First-principles data

The (110) surface of Ag2SiSeS2 in Imm2 was studied in r²SCAN+rVV10, where its surface energy γ equals 0.45 J m-2.

Within r²SCANh, monoclinic Ta3YN6 in P2_1/m is found to have a theoretical energy gap of 1.38 eV.

Within r²SCAN+U, V_Ni^0 in monoclinic BiNiO5As in P2_1/c is found to have a change in net spin moment caused by a single vacancy of 2 μB.

Within HSE06, as a correction to r²SCAN+rVV10, the (110) facet of tetragonal SnSrNa2Se4 in I-42m (atoms: as cut) is found to have an IP_HSE06 of 4.02 eV and an E_vac − EC (HSE06) of 1.11 eV.

rhombohedral Y2PI2 in R-3m was studied in r²SCAN+D4, where its compression modulus equals 28 GPa.

Within r²SCAN, the (110) surface of Nb3B2 in P4/mbm is found to have a surface energy γ of 3.46 J m-2.

Nb4O5 in P42/nmc was studied in r²SCAN+rVV10, where its maximum magnetic moment on an individual atom equals 0.17 μB, its μ0M equals 0.00 T and its energetic preference for ferromagnetism over the lowest-lying alternative ordering equals -13 meV per magnetic atom.

The (10-10) facet of hexagonal Cu2Pd3Ba in P6/mmm was studied in r²SCAN+rVV10, where its surface energy γ equals 1.46 J m-2.

La2O(CN2)2 in C2/c was studied in r²SCAN, where its magnetic moment equals 0.00 μ_B/atom.

The (210) facet of orthorhombic RhMoP in Pnma was studied in RPBE, where its DFT (RPBE) adsorption energy for N* equals -0.12 eV.

merenskyite (PdTe2) was studied in r²SCAN, where its magnetic moment equals 0.00 μ_B/atom.

Within r²SCAN, tetragonal Ta2HfN in P4/nmm is found to have an atomic volume of 15.1 Å³/atom.

orthorhombic Cu5Pd6Ta in Cmmm was studied in r²SCAN, where its atomic volume equals 13.7 Å³/atom.

MgZn3S4 in P-43m was studied in r²SCAN+rVV10, where its atomic volume equals 20.1 Å³/atom.

The (122) facet of orthorhombic Mo2WTi3B4 in Amm2 was studied in the study of adsorption in HSE06+D4 (starting from r²SCAN's structures), where its ΔE_ads(CO) at the HSE06-D4 level equals -2.98 eV.

monoclinic GdNa3I2Br4 in C2 was studied in r²SCAN (remark: the magnetic order is undecided), where its maximum magnetic moment on an individual atom equals 6.98 μB, its μ0M equals 0.24 T and its energetic preference for ferromagnetism over the lowest-lying alternative ordering equals 0.0 meV per magnetic atom.

Within r²SCAN, orthorhombic AlGa2N3 in Cmc2_1 is found to have an atomic volume of 11.1 Å³/atom.

Within r²SCAN, orthorhombic Pt2MgSc3 in Pmc2_1 is found to have a density ρ of 7.59 g/cm³, a ΔE vs. competing phases of 17 meV/atom, a cohesive energy per atom of 5.18 eV atom⁻¹ and a DOS at the Fermi level of 0.93 per eV per atom.

trigonal Ho3P2Se in P-3m1 was studied in r²SCAN (remark: 4f moments left out), where its magnetic moment equals 0.00 μ_B/atom.

Within derived from HSE06, and from the study of doping limits (r²SCAN, against HSE06's band edges), Ca2NF in I41/amd is found to have an energy difference between the n-type and p-type doping limits of 1.76 eV.

Within r²SCAN+rVV10, the (112) facet of tetragonal CsI2 in I4/mmm is found to have a surface energy γ of 0.16 J m-2.

monoclinic GaFe5 in C2/m was studied in r²SCAN, where its enthalpy of formation equals -0.09 eV atom⁻¹.

Within r²SCAN+rVV10, monoclinic TiGe2O6 in C2/c is found to have a Debye sound velocity of 3.99 km/s, a maximum speed of sound in any direction of 6.82 km/s, a slowest speed of sound in any crystal direction of 3.17 km/s, a polycrystalline acoustic impedance of 26.7 MRayl and an amorphous limit of the lattice thermal conductivity at 300 K from the Cahill model of 1.16 W/(m·K).

AgZn16Si15O48 in P1 was studied in r²SCAN, where its maximum magnetic moment on an individual atom equals 0.67 μB and its μ0M equals 0.04 T.

Within r²SCAN, the (11-1) facet of monoclinic TaIrSr2O6 in C2/m is found to have a surface energy γ of 1.53 J m-2.

pyrophanite (MnTiO3) in R-3 was studied in r²SCAN+U, where its theoretical direct band gap equals 2.70 eV.

L12 ScIr3 in Pm-3m was studied in r²SCAN, where its enthalpy of formation equals -0.66 eV atom⁻¹.

Within vdW-DF-cx, hexagonal PbS2 in P6_3mc is found to have a density ρ of 6.48 g/cm³, a ΔE vs. competing phases of 359 meV/atom and a DOS at the Fermi level of 0.22 per eV per atom.

monoclinic Bi3TeSe3 in P2_1/m was studied in r²SCAN+rVV10, where its shear modulus equals 10 GPa and its elastic modulus equals 28 GPa.

In4As3P in Pmm2 was studied in r²SCAN, where its magnetic moment equals 0.00 μ_B/atom.

Within DD-r²SCANH with spin-orbit coupling, monoclinic BiBO3 in P2_1/c is found to have a theoretical energy gap of 4.87 eV.

Within r²SCAN, against HSE06's band edges, N_i in rankinite (Ca3Si2O7) is found to have a donor energy level below the bottom of the conduction band of 4.61 eV and a min(ET − EV, EC − ET) for the deepest defect level of 2.75 eV.